Calculated properties

compound  space group  functional  remark  mixing enthalpy with respect to P21/c LiH4PCO3 and P21/c LiH4AsCO3 [meV per atom]
monoclinic Li2H8AsPC2O6  P2_1  DFT-LDA  doubtful: it includes the strain energy of another functional's geometry  0.812
triclinic Li4H16As3PC4O12  P1  rVV10  doubtful: the cell isn't fully relaxed  0.564